Calculated properties

* rhombohedral ordered Sn0.5Ge0.5Se0.5Te0.5 in R3m, (0001) biaxial strain, ε = +3%: DFT-PBEsol calculated direct band gap 0.209 eV
* orthorhombic NaCl (sodium chloride) in Cmcm: HSE06@PBE calculated bandgap 5.98 eV [expt.: NaCl (Fm-3m): band gap 8.97 eV]
* rhombohedral Lu2BiSbO6 in R3: DFT-PBEsol average volume per atom 15.3 Å^3/atom
* tetragonal Ga3NAs2 in I-4m2, (001) biaxial strain, ε = +1.5%: DFT-r2SCAN strain-induced change in total energy 4.039 meV atom⁻¹, average in-plane stress (σxx + σyy)/2 (tensile > 0) 2.282 GPa
* monoclinic HfZr5Al3N3 in Cm: DFT-r2SCAN average of the 13 shortest interatomic distances from the Al site 3.148 angstrom
* MgScZr2 in Pmm2: DFT-PBEsol resistivity ρ at 300 K 74.8 μΩ·cm
* CaZrO3 in R3c: PBEsol0 calculated direct band gap 6.909 eV, Hill shear modulus 83.73 GPa, polycrystalline Young's modulus (Hill) 215.0 GPa, C11 310.2 GPa, C12 134.7 GPa, C13 105.4 GPa [expt.: CaZrO3 (Pnma): Young's modulus 180 GPa (ceramic)]
* cubic HfZr3O in Pm-3m: sX-LDA electronic density of states near the Fermi level (within about 0.2 eV) 0.641 states/eV per atom
* rhombohedral ordered In0.6Al0.4P0.2Sb0.8 in R3m, (0001) biaxial strain, ε = +2%: PBE0 calculated bandgap 0.79 eV
* rhombohedral RbLiTlSb in R3m: WC directionally averaged hole effective mass (harmonic mean) 0.388 m0
* monoclinic Sc6AsPS4 in C2/m: DFT-r2SCAN softest optical mode frequency at q = 0 (negative if unstable) 132.2 cm^-1
* Sn4SiGe3 in Cm, +1% uniaxial strain along [001]: PBEsol+D3 calculated bandgap 0.00 eV
* hexagonal ScPt2Zn3 in P6/mmm, (0001) biaxial strain, ε = +1%: DFT-HSE06 softest optical mode frequency at q = 0 (negative if unstable) 45.79 cm^-1
* cubic Tl2SCl6 in Fm-3m: DD-r2SCANH calculated bandgap 3.23 eV
* cubic Ta2NbPt in Fm-3m: DFT-PBEsol resistivity ρ at 300 K 37.4 μΩ·cm
* trigonal InGaNBi in P3m1: DFT-r2SCAN (remark: doubtful) mean Fermi velocity ⟨vF⟩ 9.176 10⁵ m/s
* KCdPO4 in I-4: DFT-PBEsol bulk modulus B 47 GPa
* tetragonal Ga3P2As in P-4m2: DFT-PBEsol (remark: without LO-TO splitting) highest-frequency Γ mode without LO–TO splitting 372 cm^-1
* cubic ordered Mg0.75Cd0.25 in Fm-3m: SOGGA (remark: without LO-TO splitting) highest-frequency Γ mode without LO–TO splitting 242 cm^-1
* In2Al5Sb4As3 in R3m, at 3 GPa: PET-OMAD-S+D3(BJ) (machine-learned potential) (remark: without LO-TO splitting) highest-frequency Γ mode without LO–TO splitting 383 cm^-1
* InAuSn in I4/mmm: DFT-r2SCAN softest optical mode frequency at q = 0 (negative if unstable) -29.95 cm^-1
* trigonal ZrTi2S2Se4 in P3m1: r2SCAN+D3(BJ) crystal density 4.721 g/cc, average nearest-neighbor distance 2.539 angstrom, cell parameter a 3.585 angstrom, lattice constant c 17.92 angstrom, average of the 6 shortest interatomic distances from the Ti site 2.533 angstrom
* MnTiF6 in Fm-3m, +1% uniaxial strain along [111]: DD-RSH-CAM magnetic moment 0.62 μB per atom
* trigonal GeSb4Se7 in P-3m1, sheared by +4.5% between the [1-100] and [0001] axes: HISS calculated bandgap 0.47 eV